First-principles data

When UPt3 [P63/mmc] is calculated with PBEsol+SOC (remark: doubtful), the net magnetization is 0.21 μ_B/atom.

We ran PBE0@PBE on the (100) surface plane of CLi$_{2}$N$_{2}$ [I4/mmm] (film 5.5 angstroms in thickness) and found that its EA is 0.97 eV.

We ran r2SCAN+SOC on the (010) surface of IrPdSi2 [P21/m] (10.5 Å film) (remark: doubtful: it includes the strain energy of another functional's geometry) and found that its surface energy per unit area is 1.93 J/m2.

When AsBeHSr [P3m1] is calculated with r2SCAN+D3(BJ), the hole eff. mass (directional harmonic avg.) is 1.635 m₀.